DFT results

diffusion of the pair of substitutional S and a vacancy on Cu sites along the (211) twin boundary in θ-CuAl2
functional: PBEsol
remark: not checked against measurements; the defect's lowest form includes an antisite, and might come apart
defect segregation energy, E_seg, from the CuAl2 bulk to the boundary (negative for attraction): -0.78 eV

diffusion of the pair of substitutional S and a vacancy on Cu sites along the coincidence interface of Al-terminated θ-CuAl2(001) with TiN(001), surface cell ratio 1:4, misorientation 0°, ε1 = 0.3% and ε2 = 0.3% in TiN
functional: RPBE
remark: the same calculation in r2SCAN missed its lab check; an idealized interface; the defect's lowest form includes an antisite, and might come apart
defect segregation energy, E_seg, from the CuAl2 bulk to the boundary (negative for attraction): -0.20 eV